Simulation summary

According to HSE06 on r²SCAN geometries, a Ga atom (bonded to 4 O; 3.95 Å from the defect) at an O vacancy (charge 0; the missing O was bonded to 2 In and 2 Zn; nearest metals Zn at 1.6 Å, In at 1.9 Å, In at 2.2 Å, Zn at 2.4 Å and In at 3.5 Å) in amorphous In-Ga-Zn oxide (In:Ga:Zn = 2:1:1) (remark: such values missed their lab check; a learned potential made the glass; the sign means little, as η is near 1) has a quadrupole coupling C_Q of ⁷¹Ga of 18.1 MHz.

According to HSE06-D3(BJ)//r²SCAN+rVV10, the etch step (*O)2Si(OH)2 + H2O(g) + H2O(g) → (*O)Si(OH)3 + *OH + H2O(g) (H2O breaking the Si-O back bond, with a second H2O as the proton's relay) on OH-terminated a-SiO₂, 4.1 OH/nm² (initial Si site coordination: 4 O at 1.60/1.63/1.64/1.64 Å, A_cell = 1.45 nm²) (remark: r2SCAN+rVV10 missed its lab check on barriers; a higher saddle may lie on the way; one patch of a glass that a learned potential made; one site of one small amorphous model; the surface is metastable, as it has a lower form) has an activation barrier (from the adsorbed state) of 1.26 eV and a transition-state energy (relative to the separated reactants) of -0.02 eV.

At the HSE06-D3(BJ)//r²SCAN+rVV10 level, the reaction Si-H* + RuCpEt(CO)2 → Si-RuEt(CO)2* + CpH (RuCpEt(CO)2 = dicarbonyl(cyclopentadienyl)(ethyl)ruthenium) on Si(100)-(2×1):H with one H per dimer atom (simulation cell cross-section 1.18 nm²) (remark: not checked against measurements) shows a reaction energy (from the separated reactants to the adsorbed products) of 0.43 eV, a reaction energy (from the separated reactants to the separated products) of 0.96 eV and a desorption energy of the gaseous product of 0.53 eV.

At the r2SCAN level, cubic molybdenum (Mo) in No. 229 (uniaxial tension along [100] superimposed on a constant hydrostatic pressure of 8 GPa, other stress components relaxed, stress and strain relative to the hydrostatic state) shows a true tensile stress (at 15% tensile strain) of 32.5 GPa.

According to r²SCAN with HSE06 band edges, a B dopant on an In site (BIn) in rhombohedral indium gallium zinc oxide (ZnInGaO₄) in No. 160 (remark: a further charge may be stable) has a lowest stable charge of 0.00 e.

At the rev-vdW-DF2 level, bare TiN(111), ending in Ti shows a d-band centre of top-layer Ti relative to the Fermi level of 1.06 eV.

According to r2SCAN, the bound B–vacancy pair, with the vacancy on the Si site, in orthorhombic nickel monosilicide (NiSi) in No. 62 (B coordinated by 6 Ni and 2 Si) has a shortest B-Ni distance of 2.07 Å, a shortest B-Si distance of 2.58 Å and a distance of B from the nearest ideal Si site (a vacated one) of 0.11 Å.

At the r²SCAN + T-matrix and Boltzmann transport level, the silicon monovacancy (V_Si) in β-silicon nitride (charge -4, defect conc. 1E20 cm-3, w/o free-carrier scattering) (remark: this method missed its lab check on dopants that give free carriers; the defect's scattering is probably a little low; this method makes the pure crystal's conductivity far too high; a lower structure may have been missed; this charge state may not be the stable one) shows a mean phonon-defect scattering rate (2 THz) of 1.2 ns⁻¹, a mean phonon-defect scattering rate (3 THz) of 16 ns⁻¹, a mean phonon-defect scattering rate (4 THz) of 23 ns⁻¹, a mean phonon-defect scattering rate (6 THz) of 250 ns⁻¹, a mean phonon-defect scattering rate (8 THz) of 240 ns⁻¹ and a mean phonon-defect scattering rate (12 THz) of 190 ns⁻¹.

At the HSE06 on r²SCAN+rVV10 geometries level, an isolated slab with 8 metal-atom layers built from bulk ferroelectric Pca21 Hf₀.₅Zr₀.₅O₂ in the (011) orientation (adsorbed NH₂⁻/H⁺ pairs at 1 per 37 Å² (anion on the positive face, cation on the negative), alternately stacked Hf and Zr planes, polar direction parallel to c) (remark: this method missed its lab check; sensitive to the arrangement of H; the k-mesh can miss a band edge) shows an ionisation energy (from the bulk band edge, polarization's positive face) of 7.90 eV and an ionisation energy (from the bulk band edge, polarization's negative face) of 6.80 eV.

According to r²SCAN on r²SCAN+rVV10 geometries, a surface Ru atom (bonded to 9 Ru, and to Cl of the adsorbate; level with the adsorbate-free surface's top heavy atom) beside intact adsorbed SiMe3Cl on clean Ru(0001) (coverage = 0.99/nm2) (remark: at best metastable, as a reacted form is lower) has a Bader charge of Ru (ground state) of 0.04 e and a Bader charge of Ru (with the core hole, counting its charge) of -0.23 e.

At the r²SCAN+rVV10 level, an isolated slab with 8 metal-atom layers built from bulk ferroelectric Pca21 HfO₂ in the (110) orientation (polar axis along c, under +1.5% biaxial strain, clean surfaces) (remark: not checked against measurements) shows a spacing between cation layers 1 and 2 (counted from the surface, mean of both faces) of 1.252 Å, a spacing between cation layers 2 and 3 (counted from the surface, mean of both faces) of 2.217 Å, a spacing between cation layers 3 and 4 (counted from the surface, mean of both faces) of 1.446 Å and a spacing between cation layers 4 and 5 (counted from the surface, mean of both faces) of 2.121 Å.

According to transition-state theory on ωB97M-V//r²SCAN+rVV10, Mo(CO)6 adsorbed on a full inhibitor layer of butylphosphonic acid (bound by BuPO3H2 + OH* → PC4H10O3* + H2O; 5.4 per nm²) on amorphous Al₂O₃ film surface with an areal OH density of 7.2/nm² (1.11 nm² periodic slab, gas held at 10 Pa) (remark: not checked against measurements; one patch of a glass that a learned potential made; the reference layer relaxed to a lower form; the slab has a lower form; with estimated vibrations) has a log10 of the equilibrium fractional coverage by the intact molecule, ignoring reactions (250 °C) of -8.4.